DFT results

crystal, space group, system, method, remark, surface formation energy [J/m²], experiment
IrAsTe, "P21/c, no. 14", "(001) slab, d_slab = 9.3 Å", DFT-PBEsol, -, 1.05, -
VK2Br6, "C2/m, no. 12", "(110) slab, d_slab = 11.7 Å", r²SCAN+D3(BJ)-ATM, -, 0.14, -
Nb8Co, I4/mmm, "(100) surface, 4.8 Å film", PET-OMat-S (machine-learned potential), -, 2.30, -
CoBaF6, "R-3m, no. 166", "(11-20) slab, d_slab = 10.9 Å", DFT-PBEsol, doubtful, 0.22, -
YAu4Zn3, R-3m, "(10-10) surface, 5.1 Å film", N12, doubtful: it includes the strain energy of another functional's geometry, 0.96, -
RuTaPb2O6, "R-3, no. 148", "(11-20) slab, d_slab = 11.3 Å", DFT-PBEsol, -, 1.27, -
Cd3ZnS4, R3m, "(11-20) surface, 6.0 Å film", hybrid DFT (HSE06), -, 0.41, -
Ag2Ca3Ba2, "C2/m, no. 12", "(001) slab, d_slab = 8.8 Å", PET-MAD-S 1.6 (machine-learned potential), -, 0.53, -
Mo2TiSiC4, "P3m1, no. 156", "(11-20) slab, d_slab = 8.3 Å", PET-OMAD-S (machine-learned potential), -, 1.95, -
IrMo, "P4/mmm, no. 123", "(110) slab, d_slab = 9.7 Å", r²SCAN-L, doubtful: it includes the strain energy of another functional's geometry, 3.11, -
Zr2N2O, I4/mmm, "(101) surface, 11.3 Å film", DFT (r2SCAN), -, 1.06, -
Cs5H4Br, "C2/m, no. 12", "(010) slab, d_slab = 9.1 Å", hybrid DFT (HSE06), -, 0.17, -
MgCa2AsSb, "Cmc21, no. 36", "(100) slab, d_slab = 6.6 Å", r²SCAN+D3(BJ), -, 1.07, -
Pd2P, Fm-3m, "(111) surface, 16.3 Å film", DFT-PBEsol, -, 0.89, -
Ru2VNb, "P4/mmm, no. 123", "(110) slab, d_slab = 8.2 Å", MS-B86bl, doubtful: it includes the strain energy of another functional's geometry, 2.81, -
Rh2Ta, "I41/amd, no. 141", "(101) slab, d_slab = 7.6 Å", optB86b-vdW, doubtful: it includes the strain energy of another functional's geometry, 3.09, -
Pd4PtTa2, "C2/m, no. 12", "(100) slab, d_slab = 8.9 Å", DFT (LDA), doubtful: it includes the strain energy of another functional's geometry, 2.69, -
Nb4GeC2Sb, P-6m2, "(11-20) surface, 6.5 Å film", hybrid DFT (HSE06), doubtful: it includes the strain energy of another functional's geometry, 2.20, -
BaCaZn, C2/m, "(010) surface, 8.9 Å film", DFT-PBEsol, -, 0.49, -
Nb3AsP2, Fdd2, "(100) surface, 7.1 Å film", DFT (r2SCAN), doubtful: it includes the strain energy of another functional's geometry, 2.14, -
BaSrZnAl, R3m, "(11-20) surface, 4.5 Å film", hybrid DFT (HSE06), doubtful: it includes the strain energy of another functional's geometry, 0.54, -
AlCoLa, "C2/m, no. 12", "(010) slab, d_slab = 8.9 Å", SevenNet-0 (machine-learned potential), -, 1.29, -
Ga2Zn2LaCa2, "R-3m, no. 166", "(11-20) slab, d_slab = 11.1 Å", SG4, doubtful: it includes the strain energy of another functional's geometry, 1.07, -
SrLaAsS, R3m, "(11-20) surface, 8.6 Å film", MACE-MPA-0+D3(BJ) (machine-learned potential), -, 1.13, -
Sc4YN5, "C2/m, no. 12", "(100) slab, d_slab = 4.6 Å", DFT-PBEsol, -, 3.35, -
europium hydride bromide, "P4/nmm, no. 129", "(100) slab, d_slab = 4.1 Å", PBEsol+SOC, -, 0.41, -
cobalt metal, "P6/mmm, no. 191", "(0001) slab, d_slab = 4.0 Å", hybrid DFT (HSE06), doubtful: it includes the strain energy of another functional's geometry, 1.72, Co (Fm-3m): mean surface energy 1.95 J/m² (solid at melting point)
Ru5CrSi4, "P4/mmm, no. 123", "(110) slab, d_slab = 8.2 Å", DFT-PBEsol, not the ground state, 2.14, -
IrRh2, I41/amd, "(001) surface, 5.7 Å film", optB88-vdW, doubtful: it includes the strain energy of another functional's geometry, 3.04, -
Sn2CaTe3, "P-3m1, no. 164", "(11-20) slab, d_slab = 6.7 Å", r²SCAN+SOC, doubtful: it includes the strain energy of another functional's geometry, 0.50, -
Ca2SnO4, Pbam, "(100) surface, 14.3 Å film", DFT-PBEsol, -, 1.62, -
AlCo2Mo, "P4/mmm, no. 123", "(110) slab, d_slab = 3.8 Å", hybrid DFT (HSE06), doubtful: it includes the strain energy of another functional's geometry, 2.85, -